Computed values

Q: What does r2SCAN meta-GGA give for Ba4GaO in Pmn21?
A: The mean Bader charge on barium atoms is 0.91 e, the mean Bader charge on gallium atoms is -2.13 e and the mean Bader charge on oxygen atoms is -1.49 e.

Task: estimate the r2SCAN meta-GGA result for ZrRuAu₂ in P4/mmm.
Answer: mean Bader charge on zirconium atoms 1.77 e, mean Bader charge on ruthenium atoms -0.45 e and mean Bader charge on gold atoms -0.66 e

Task: estimate the r2SCAN meta-GGA result for La₃IrSi₃ in C2/m.
Answer: mean Bader charge on lanthanum atoms 1.32 e, mean Bader charge on iridium atoms -1.89 e and mean Bader charge on silicon atoms -0.69 e

Task: estimate the r2SCAN meta-GGA result for Zr₂Co₂Ga in C2/c.
Answer: mean Bader charge on zirconium atoms 1.42 e, mean Bader charge on cobalt atoms -1.13 e and mean Bader charge on gallium atoms -0.58 e

Task: estimate the r2SCAN meta-GGA result for BaIn₂Sn₆ in Immm.
Answer: mean Bader charge on barium atoms 1.28 e, mean Bader charge on indium atoms 0.13 e and mean Bader charge on tin atoms -0.26 e

Task: estimate the r2SCAN meta-GGA result for Ba₃TiO₅ in I4/mcm.
Answer: mean Bader charge on barium atoms 1.55 e, mean Bader charge on titanium atoms 2.13 e and mean Bader charge on oxygen atoms -1.35 e

Q: What does r2SCAN meta-GGA give for TbMnSi in P4/nmm?
A: The mean Bader charge on terbium atoms is 1.34 e, the mean Bader charge on manganese atoms is 0.32 e and the mean Bader charge on silicon atoms is -1.67 e.

Task: estimate the r2SCAN meta-GGA result for Hf4C2Se in R-3m.
Answer: mean Bader charge on hafnium atoms 1.46 e, mean Bader charge on carbon atoms -2.28 e and mean Bader charge on selenium atoms -1.28 e

Q: What does r2SCAN meta-GGA give for Ca₃Pt in Pnma?
A: The mean Bader charge on calcium atoms is 1.09 e and the mean Bader charge on platinum atoms is -3.27 e.

Task: estimate the r2SCAN meta-GGA result for Mn₂NiP in I4̄.
Answer: mean Bader charge on manganese atoms 0.74 e, mean Bader charge on nickel atoms -0.35 e and mean Bader charge on phosphorus atoms -1.12 e

Q: What does r2SCAN meta-GGA give for AuP₃ in Pmmn?
A: The mean Bader charge on gold atoms is -0.14 e and the mean Bader charge on phosphorus atoms is 0.05 e.

Q: What does r2SCAN+rVV10 give for CsCeAuS₃ in P2₁/m?
A: The mean Bader charge on cesium atoms is 0.82 e, the mean Bader charge on cerium atoms is 1.94 e, the mean Bader charge on gold atoms is 0.06 e and the mean Bader charge on sulfur atoms is -0.94 e.

Q: What does r2SCAN meta-GGA give for Ti3WIr2 in Cmmm?
A: The mean Bader charge on titanium atoms is 1.43 e, the mean Bader charge on tungsten atoms is -0.87 e and the mean Bader charge on iridium atoms is -1.71 e.

Q: What does r2SCAN meta-GGA give for Li6Eu2P5 in I4/mmm?
A: The mean Bader charge on lithium atoms is 0.85 e, the mean Bader charge on europium atoms is 1.44 e and the mean Bader charge on phosphorus atoms is -1.60 e.

Task: estimate the r2SCAN+U result for Dy2NiMnO6 in P21/c.
Answer: mean Bader charge on dysprosium atoms 2.21 e, mean Bader charge on nickel atoms 1.33 e, mean Bader charge on manganese atoms 1.98 e and mean Bader charge on oxygen atoms -1.29 e

Q: What does r2SCAN meta-GGA give for ordered Hf₀.₇₅Ti₀.₂₅Ru in Pmmm?
A: The mean Bader charge on hafnium atoms is 1.57 e, the mean Bader charge on titanium atoms is 1.46 e and the mean Bader charge on ruthenium atoms is -1.54 e.